First-principles data

Formula & Symmetry & Functional & Remark & Heat of formation [eV/atom] \\
\hline
Cs4SSe & P4/mmm & r2SCAN & - & -1.26 \\
orthorhombic BaSrPdAg intermetallic & Amm2 & PET-OMat-S (machine-learned potential) & - & -0.43 \\
Cd2Zn2SSe3 & P3m1 & HSE06 & doubtful: it includes the strain energy of another functional's geometry & -0.79 \\
V2ZnN & R-3m & RPA@r²SCAN & - & -0.65 \\
cubic TiIrGe (titanium iridium germanide) & F$\bar{4}$3m & RPA@r²SCAN & - & -0.60 \\
rhombohedral Al$_4$GaSb$_3$As$_2$ & R3m & SevenNet-0 (machine-learned potential) & - & -0.26 \\
rhombohedral Ta$_2$W$_5$ intermetallic & R$\bar{3}$m & PET-MAD-S 1.6 (machine-learned potential) & - & -0.07 \\
tetragonal Si$_4$CGe$_3$ & P$\bar{4}$m2 & HSE06 & - & 0.27 \\
KAuC2 & P42/mmc & TPSS & - & 0.14 \\
cubic Y$_2$CuPd intermetallic & Fm$\bar{3}$m & MS2 & - & -0.52 \\
tetragonal Li$_2$ZnF$_4$ (lithium zinc fluoride) & I4/mmm & PBEsol & - & -2.48 \\
trigonal GaAl$_7$Sb$_8$ (gallium aluminum antimonide) & P3m1 & PBEsol & - & -0.11 \\